Calculated properties

4H-SnS2, atomically thin sheet, 2L; LDA; hole conductivity effective mass (directional harmonic mean): 0.437 m_0
WMoSSe3 in Pmn21, no. 31, atomically thin sheet, 3L; r2SCAN+D3(BJ); hole conductivity effective mass (directional harmonic mean): 1.098 m_0
Zn2InAl3O8 in Cm, no. 8; GGA-PBE (remark: doubtful); hole conductivity effective mass (directional harmonic mean): 2.026 m_0
Cs3RbBa4I12 in Pm; vdW-DF-C09; hole conductivity effective mass (directional harmonic mean): 1.060 m_0
Mg2TeSe in R-3m, no. 166; GGA-PBEsol; hole conductivity effective mass (directional harmonic mean): 0.298 m_0
BN in P-6m2, no. 187, atomically thin sheet, 2L; r2SCAN+rVV10; hole conductivity effective mass (directional harmonic mean): 1.467 m_0
CsAg2Cl2Br in P21/m, no. 11; GGA-PBE (remark: doubtful); hole conductivity effective mass (directional harmonic mean): 1.845 m_0
In2Sc3AlN6 in Cm, no. 8; RPBE; hole conductivity effective mass (directional harmonic mean): 0.780 m_0
Y2Zr2O7 in Fd-3m; GGA-PBE (remark: doubtful); hole conductivity effective mass (directional harmonic mean): 1.257 m_0
TiGe2O6 in C2; LAK (remark: doubtful); hole conductivity effective mass (directional harmonic mean): 4.591 m_0
gamma-P3N5 in Imm2, no. 44; GGA-PBEsol (remark: doubtful); hole conductivity effective mass (directional harmonic mean): 1.002 m_0
BaNaCuO2 in C2/c; AM05 (remark: doubtful); hole conductivity effective mass (directional harmonic mean): 1.885 m_0
Mg2Cd4Te5S in Cm, no. 8; r²SCAN; hole conductivity effective mass (directional harmonic mean): 0.328 m_0; energy relative to the composition-weighted average of MgCd2S3 and MgCd2Te3 in their Imm2 forms: 7.109 meV atom⁻¹
Al2GaB3N3As3 in P-62m; optB88-vdW; hole conductivity effective mass (directional harmonic mean): 0.227 m_0
In2TeSe in P3m1, no. 156; r2SCAN+D3(BJ); hole conductivity effective mass (directional harmonic mean): 0.169 m_0
NaLi3Ga4S8 in P-4, no. 81; LDA; hole conductivity effective mass (directional harmonic mean): 0.579 m_0